Relaxed structures from a DFT study of B on N's site at the perfect screw dislocation in BN (F-43m)

They can include metastable forms and reference structures, such as a clean host or a free molecule. Learned potentials proposed many of the starting structures, and made any amorphous part.

The defect in the dipole's cell (B289N287, charge -2), relaxed in r2SCAN:
576
Lattice="13.5706 -12.5353 1.2763 13.1723 12.5353 -1.2763 0 0 10.2107" pbc="T T T"
N 7.889 5.987 -0.6
B 9.379 6.5 -0.476
N 9.383 8.042 -0.456
N 16.785 6.035 -0.36
B 18.265 6.557 -0.438
N 10.881 3.884 -0.349
N 15.319 3.932 -0.271
B 12.359 4.418 -0.307
B 16.791 4.47 -0.327
N 12.351 5.981 -0.333
B 13.824 6.519 -0.31
N 13.817 8.083 -0.287
B 10.854 8.578 -0.342
B 15.284 8.622 -0.282
N 10.857 10.129 -0.261
N 13.875 1.821 -0.15
B 15.34 2.359 -0.183
N 15.267 10.189 -0.204
B 12.303 10.676 -0.177
N 12.471 -0.293 0.035
N 16.875 -0.235 0.035
B 9.507 0.194 0.013
B 13.92 0.248 -0.008
B 25.103 0.219 -0.008
B 2.739 0.285 0.019
B 18.364 0.352 -0.003
B 16.946 -1.804 0.219
N 8.151 -0.385 0.246
B 7.048 0.389 0.243
N 2.706 1.851 0.164
B 4.156 2.4 0.249
N 11.044 -2.401 0.254
N 4.158 3.951 0.34
B 19.961 -3.899 0.511
N 19.969 -2.371 0.468
B 8.083 -1.859 0.48
N 7.129 1.864 0.508
B 22.02 2.348 0.487
N 22.024 3.915 0.507
B 5.637 4.478 0.459
B 7.134 6.536 0.608
N 20.55 1.912 0.747
B 6.575 -3.898 0.761
N 6.572 -2.333 0.811
B 21.467 -1.841 0.777
B 8.651 2.332 0.796
N 8.643 3.89 0.768
B 19.009 4.482 0.812
N 10.126 5.967 0.848
N 19.012 6.038 0.79
N 5.088 -4.414 0.86
N 17.528 3.967 0.935
B 10.133 4.411 0.869
B 11.605 6.499 0.921
B 16.041 6.545 0.94
N 11.603 8.056 0.946
N 21.615 -0.382 0.962
B 17.54 2.396 1.036
N 13.104 3.904 1.001
B 14.577 4.441 0.995
N 14.568 6.008 0.966
N 16.034 8.111 0.961
B 13.068 8.597 1
B 3.55 -1.806 1.079
B 20.499 0.413 1.065
N 11.661 1.795 1.084
N 16.076 1.851 1.113
B 13.124 2.335 1.084
N 13.058 10.159 1.078
B 14.508 10.704 1.115
N 25.856 -0.294 1.235
N 3.498 -0.234 1.248
B 22.907 0.183 1.24
N 10.288 -0.32 1.346
N 14.661 -0.267 1.304
B 11.718 0.221 1.27
B 0.543 0.252 1.287
B 4.92 0.325 1.33
B 16.122 0.272 1.264
B 14.708 -1.834 1.437
B 19.14 -0.225 1.426
N 11.867 -10.739 1.463
B 13.314 -10.198 1.467
N 13.245 -2.377 1.473
B 10.297 -1.88 1.527
N 4.905 1.879 1.523
N 13.299 -8.631 1.551
B 14.764 -8.092 1.558
N 14.758 -6.533 1.586
B 11.796 -6.034 1.631
B 16.232 -5.993 1.612
N 11.792 -4.475 1.605
N 16.22 -4.443 1.591
B 13.262 -3.938 1.551
B 17.701 -3.898 1.632
N 17.673 -2.367 1.563
B 19.198 -1.832 1.641
N 22.814 1.784 1.591
B 10.326 -8.119 1.685
N 10.321 -6.557 1.705
N 8.834 -2.418 1.702
B 6.365 2.412 1.708
N 19.212 -6.513 1.76
B 8.827 -3.95 1.772
N 6.388 3.943 1.785
B 7.328 -5.997 1.946
N 20.709 -4.459 1.881
B 21.25 4.442 1.872
N 7.329 -4.439 1.954
N 19.754 3.966 2.036
B 7.887 4.439 1.956
N 7.889 5.987 1.955
B 22.202 -3.95 2.053
N 22.217 -2.433 2.118
B 19.728 2.417 2.104
B 9.379 6.5 2.077
B 18.265 6.557 2.117
N 9.383 8.042 2.1
B 4.337 -3.895 2.196
B 5.787 -1.793 2.245
N 9.428 1.777 2.232
N 10.881 3.884 2.204
B 12.358 4.418 2.245
B 16.789 4.473 2.226
N 12.35 5.981 2.219
N 16.784 6.036 2.194
B 13.824 6.519 2.242
B 10.853 8.577 2.211
N 4.318 -2.324 2.276
B 23.663 -1.881 2.295
N 18.247 1.926 2.326
B 10.899 2.314 2.285
N 15.317 3.933 2.282
N 13.817 8.083 2.265
B 15.284 8.622 2.271
N 10.854 10.128 2.294
N 15.267 10.189 2.348
N 13.872 1.821 2.402
B 15.335 2.361 2.367
B 12.3 10.675 2.376
N 1.302 -0.263 2.523
N 23.676 -0.327 2.475
N 5.697 -0.204 2.529
B 13.915 0.249 2.542
N 12.469 -0.293 2.588
N 16.809 -0.242 2.606
B 9.507 0.193 2.566
B 25.084 0.217 2.557
B 2.738 0.284 2.572
B 18.225 0.324 2.558
N 14.073 -10.714 2.703
B 15.523 -10.169 2.74
B 12.5 -1.86 2.726
B 16.92 -1.812 2.744
N 2.706 1.851 2.717
B 11.089 -10.222 2.821
N 15.513 -8.607 2.824
N 14.004 -4.457 2.84
B 15.477 -3.917 2.832
N 11.043 -2.401 2.807
N 15.449 -2.358 2.759
N 8.151 -0.385 2.799
B 7.048 0.388 2.796
B 4.156 2.399 2.802
N 11.078 -8.646 2.902
B 12.546 -8.117 2.861
B 16.981 -8.065 2.88
N 12.541 -6.552 2.886
N 16.979 -6.513 2.911
B 14.013 -6.016 2.863
B 11.048 -3.957 2.892
N 4.158 3.951 2.893
B 9.571 -6.034 3.029
B 18.462 -5.98 2.988
N 9.572 -4.483 3.006
N 18.457 -4.435 2.973
B 8.083 -1.859 3.033
B 21.994 2.317 3.028
B 5.638 4.477 3.013
B 19.953 -3.911 3.082
N 19.954 -2.389 3.05
N 7.13 1.864 3.061
N 22.005 3.895 3.059
N 8.082 -6.532 3.154
B 7.136 6.532 3.164
B 6.575 -3.898 3.315
B 21.44 -1.853 3.324
B 20.31 0.332 3.265
N 20.48 1.872 3.289
B 8.651 2.331 3.349
N 8.643 3.889 3.321
N 19.012 6.035 3.346
N 5.088 -4.414 3.413
N 6.572 -2.333 3.364
B 10.133 4.41 3.422
B 19.008 4.477 3.366
N 10.127 5.966 3.401
N 21.486 -0.395 3.536
N 17.523 3.973 3.498
B 14.576 4.441 3.548
N 14.568 6.008 3.519
B 11.605 6.499 3.474
B 16.041 6.546 3.493
N 11.603 8.055 3.499
N 16.034 8.111 3.515
B 3.551 -1.806 3.631
N 11.661 1.795 3.637
B 13.123 2.335 3.638
B 17.53 2.407 3.581
N 13.104 3.903 3.555
B 13.069 8.596 3.552
N 13.058 10.159 3.63
N 16.068 1.854 3.671
B 14.509 10.704 3.667
N 25.851 -0.295 3.791
N 3.498 -0.234 3.801
B 11.717 0.221 3.824
B 22.822 0.177 3.8
B 0.541 0.252 3.84
B 16.093 0.274 3.821
N 10.288 -0.321 3.899
N 14.649 -0.268 3.869
N 19.022 -0.232 3.908
B 4.921 0.324 3.883
N 11.86 -10.741 4.02
B 13.311 -10.2 4.022
N 13.244 -2.379 4.028
B 14.704 -1.836 3.991
N 13.298 -8.632 4.104
B 14.764 -8.092 4.111
N 14.759 -6.531 4.14
N 16.225 -4.435 4.144
B 13.261 -3.94 4.104
N 17.679 -2.341 4.11
B 10.297 -1.881 4.081
B 19.147 -1.785 4.124
N 22.781 1.773 4.146
N 4.905 1.879 4.076
B 10.318 -8.13 4.236
B 11.794 -6.038 4.184
B 16.235 -5.991 4.164
N 11.79 -4.477 4.158
B 17.707 -3.897 4.184
N 10.316 -6.564 4.258
N 19.213 -6.515 4.315
B 8.827 -3.951 4.325
N 8.834 -2.418 4.255
B 6.365 2.411 4.261
N 6.389 3.943 4.338
N 20.711 -4.463 4.439
B 21.249 4.431 4.422
B 7.328 -5.999 4.499
N 7.329 -4.44 4.507
B 7.888 4.438 4.51
N 7.89 5.986 4.508
B 22.203 -3.951 4.607
B 19.745 2.38 4.641
N 19.758 3.942 4.589
B 9.38 6.499 4.63
B 4.337 -3.896 4.749
N 22.216 -2.428 4.676
N 16.783 6.036 4.75
B 18.265 6.555 4.67
N 9.383 8.042 4.652
N 4.319 -2.324 4.829
B 23.663 -1.884 4.846
B 5.787 -1.793 4.798
N 9.429 1.776 4.785
B 10.899 2.314 4.839
N 10.882 3.883 4.757
N 15.316 3.933 4.837
B 12.358 4.417 4.799
B 16.789 4.473 4.78
N 12.351 5.98 4.772
B 13.824 6.519 4.795
N 13.818 8.083 4.818
B 10.855 8.576 4.763
B 15.285 8.622 4.824
N 10.855 10.129 4.845
N 18.274 1.878 4.861
B 15.333 2.362 4.921
N 15.268 10.189 4.9
B 12.302 10.675 4.927
N 23.655 -0.327 5.022
N 13.871 1.821 4.958
N 1.301 -0.263 5.075
N 12.468 -0.294 5.145
N 5.697 -0.205 5.082
N 16.854 -0.243 5.149
B 9.507 0.193 5.119
B 13.911 0.249 5.1
B 25.077 0.217 5.102
B 2.739 0.284 5.124
B 18.298 0.309 5.068
N 14.072 -10.714 5.255
B 15.523 -10.169 5.293
N 15.457 -2.354 5.312
B 12.5 -1.86 5.28
B 16.923 -1.81 5.305
B 7.048 0.388 5.349
N 2.706 1.851 5.269
B 11.077 -10.23 5.369
N 15.513 -8.606 5.377
B 12.543 -8.12 5.412
B 16.982 -8.064 5.433
N 12.539 -6.554 5.439
B 14.014 -6.017 5.415
N 14.006 -4.456 5.392
B 11.047 -3.959 5.446
B 15.481 -3.915 5.386
N 11.043 -2.402 5.361
N 8.151 -0.386 5.352
B 4.156 2.399 5.355
N 4.158 3.951 5.445
N 11.07 -8.653 5.453
N 16.981 -6.51 5.464
B 18.465 -5.979 5.541
N 18.461 -4.426 5.524
B 9.569 -6.038 5.581
N 9.571 -4.485 5.559
B 19.953 -3.9 5.625
N 19.953 -2.352 5.588
B 8.083 -1.859 5.586
N 7.13 1.863 5.613
B 22.011 2.315 5.575
N 22.008 3.891 5.612
B 5.638 4.477 5.565
N 8.08 -6.54 5.706
B 7.136 6.534 5.714
B 6.575 -3.899 5.868
N 6.572 -2.334 5.917
B 21.452 -1.864 5.886
N 20.502 1.855 5.857
B 8.652 2.33 5.902
N 8.644 3.888 5.874
B 19.013 4.466 5.915
N 19.013 6.028 5.896
N 5.088 -4.416 5.967
N 17.532 3.955 6.042
B 10.134 4.409 5.975
N 10.128 5.965 5.953
B 11.606 6.498 6.026
B 16.041 6.546 6.046
N 21.524 -0.393 6.11
B 20.414 0.375 6.104
B 17.54 2.389 6.132
N 13.104 3.904 6.108
B 14.576 4.441 6.102
N 14.568 6.008 6.072
N 11.605 8.055 6.051
N 16.034 8.111 6.068
B 13.07 8.596 6.104
B 3.551 -1.806 6.184
N 11.661 1.795 6.191
N 16.079 1.849 6.221
B 13.124 2.335 6.192
N 13.061 10.159 6.18
B 14.511 10.704 6.219
N 25.848 -0.294 6.338
N 14.665 -0.267 6.417
N 3.499 -0.234 6.353
N 19.071 -0.214 6.417
B 11.717 0.221 6.378
B 22.872 0.182 6.353
B 0.541 0.252 6.389
B 4.921 0.324 6.435
B 16.115 0.275 6.374
B 14.71 -1.834 6.546
N 10.288 -0.321 6.453
N 11.855 -10.742 6.569
B 13.309 -10.2 6.572
N 13.248 -2.377 6.58
B 10.297 -1.881 6.634
N 4.905 1.879 6.628
N 13.296 -8.632 6.656
B 14.764 -8.092 6.663
N 14.76 -6.53 6.692
B 11.794 -6.038 6.737
B 16.237 -5.99 6.718
N 11.792 -4.477 6.711
N 16.229 -4.431 6.697
B 13.263 -3.94 6.658
B 17.713 -3.895 6.74
N 17.691 -2.333 6.665
B 19.169 -1.797 6.697
N 22.799 1.773 6.694
B 10.319 -8.131 6.788
N 10.316 -6.565 6.811
N 8.834 -2.419 6.807
B 6.366 2.411 6.814
N 19.214 -6.512 6.866
B 8.827 -3.952 6.878
N 6.389 3.943 6.89
B 7.328 -6.003 7.05
N 20.709 -4.454 6.986
B 21.254 4.432 6.976
N 7.329 -4.443 7.059
N 19.762 3.945 7.143
B 7.888 4.438 7.061
N 7.89 5.986 7.057
B 22.206 -3.952 7.16
N 22.217 -2.426 7.228
B 19.743 2.398 7.216
B 9.381 6.498 7.182
B 18.266 6.554 7.22
N 9.386 8.041 7.202
B 4.337 -3.896 7.301
N 9.428 1.776 7.338
N 10.881 3.883 7.31
B 16.792 4.468 7.33
N 12.351 5.981 7.325
N 16.786 6.033 7.299
B 13.824 6.519 7.348
B 10.858 8.576 7.314
N 4.319 -2.324 7.381
B 23.671 -1.884 7.399
B 5.787 -1.793 7.35
N 18.282 1.879 7.41
B 10.899 2.314 7.392
N 15.32 3.931 7.388
B 12.358 4.418 7.352
N 13.818 8.083 7.371
B 15.285 8.623 7.376
N 10.862 10.127 7.394
N 13.876 1.82 7.51
B 15.34 2.36 7.477
N 15.268 10.189 7.453
B 12.308 10.675 7.478
N 1.304 -0.263 7.624
N 23.668 -0.327 7.575
N 5.697 -0.204 7.634
B 18.308 0.308 7.623
N 12.473 -0.293 7.696
N 16.868 -0.241 7.692
B 9.507 0.193 7.672
B 13.921 0.249 7.653
B 25.088 0.219 7.656
B 2.74 0.285 7.675
N 14.072 -10.714 7.806
B 15.524 -10.168 7.844
B 12.503 -1.859 7.833
N 2.707 1.851 7.821
B 11.086 -10.227 7.922
N 15.513 -8.606 7.929
N 14.009 -4.454 7.945
B 15.484 -3.913 7.941
N 11.044 -2.402 7.913
N 15.463 -2.352 7.865
B 16.933 -1.809 7.867
N 8.151 -0.386 7.905
B 7.048 0.388 7.901
B 4.156 2.4 7.907
N 11.074 -8.651 8.006
B 12.545 -8.118 7.965
B 16.983 -8.064 7.985
N 12.541 -6.553 7.991
N 16.982 -6.509 8.016
B 14.015 -6.015 7.968
B 11.048 -3.958 7.998
N 4.158 3.951 7.997
B 9.57 -6.037 8.133
B 18.466 -5.978 8.094
N 9.572 -4.485 8.111
N 18.462 -4.424 8.076
N 19.952 -2.344 8.135
B 8.083 -1.859 8.138
B 22.017 2.322 8.137
B 5.638 4.478 8.117
B 19.955 -3.899 8.178
N 7.13 1.864 8.166
N 22.013 3.895 8.165
N 8.082 -6.54 8.258
B 7.136 6.533 8.263
B 6.575 -3.9 8.419
B 21.461 -1.861 8.45
N 20.512 1.864 8.414
N 8.643 3.89 8.426
N 19.014 6.033 8.447
N 5.089 -4.417 8.518
N 6.572 -2.334 8.469
B 8.651 2.331 8.454
B 10.133 4.41 8.527
B 19.014 4.475 8.471
N 10.127 5.966 8.505
N 17.534 3.961 8.591
N 14.568 6.008 8.624
B 11.605 6.499 8.579
B 16.042 6.544 8.597
N 11.604 8.056 8.604
N 16.034 8.111 8.619
B 3.551 -1.806 8.736
N 21.531 -0.389 8.67
B 20.419 0.379 8.689
N 11.662 1.795 8.743
B 13.126 2.335 8.744
B 17.547 2.397 8.693
N 13.105 3.904 8.66
B 14.577 4.441 8.654
B 13.069 8.597 8.658
N 13.06 10.159 8.734
N 16.085 1.85 8.775
B 14.51 10.705 8.773
N 25.862 -0.294 8.886
N 3.498 -0.234 8.906
N 19.068 -0.197 8.93
B 11.719 0.221 8.929
B 22.882 0.189 8.916
B 0.548 0.253 8.94
B 16.132 0.272 8.936
N 10.288 -0.32 9.004
N 14.67 -0.266 8.967
B 4.921 0.325 8.988
N 11.862 -10.741 9.121
B 13.313 -10.199 9.124
N 13.249 -2.376 9.132
B 14.715 -1.833 9.101
N 13.298 -8.631 9.208
B 14.765 -8.091 9.216
N 14.761 -6.529 9.244
N 16.23 -4.43 9.249
B 13.264 -3.938 9.21
N 17.696 -2.329 9.22
B 10.298 -1.88 9.185
N 22.811 1.777 9.246
N 4.905 1.879 9.181
B 10.323 -8.128 9.342
B 11.796 -6.036 9.289
B 16.237 -5.988 9.271
N 11.792 -4.476 9.263
B 17.716 -3.892 9.297
B 19.176 -1.786 9.27
N 10.318 -6.563 9.363
N 19.213 -6.513 9.417
B 8.827 -3.951 9.43
N 8.835 -2.418 9.359
B 6.365 2.412 9.366
N 6.388 3.943 9.442
N 20.713 -4.461 9.531
B 21.257 4.444 9.532
B 7.329 -6 9.603
N 7.33 -4.441 9.611
B 7.887 4.439 9.613
B 22.208 -3.952 9.71
N 19.766 3.962 9.695
N 22.227 -2.431 9.771
B 19.754 2.415 9.782
B 4.337 -3.896 9.853
N 4.319 -2.324 9.933
B 23.68 -1.882 9.947
B 5.787 -1.793 9.903
N 9.428 1.777 9.89
B 10.899 2.315 9.944
N 18.291 1.909 9.958
N 23.704 -0.327 10.114
N 1.304 -0.263 10.179
N 5.697 -0.204 10.187
N 14.075 -10.713 10.358
B 15.525 -10.168 10.397
N 15.462 -2.351 10.417
B 12.502 -1.859 10.384
B 11.091 -10.224 10.476
N 15.514 -8.606 10.481
B 12.547 -8.117 10.518
B 16.982 -8.064 10.538
N 12.542 -6.552 10.544
B 14.015 -6.015 10.521
N 14.007 -4.454 10.497
B 15.482 -3.913 10.494
N 11.078 -8.647 10.559
N 16.981 -6.511 10.568
B 18.465 -5.977 10.645
N 18.46 -4.429 10.626
B 11.049 -3.957 10.55
B 9.572 -6.033 10.686
N 9.572 -4.482 10.664
N 8.084 -6.532 10.81
